| compound | symmetry | theory | remark | energy per atom referenced to the Pmmn structure [meV/atom] |
|---|---|---|---|---|
| Au2CuIn | #119 | r2SCAN+SOC | doubtful: it includes the strain energy of another functional's geometry | 8.38 |
| MoCu3 | #223 | optB88-vdW | doubtful: it includes the strain energy of another functional's geometry | 193.4 |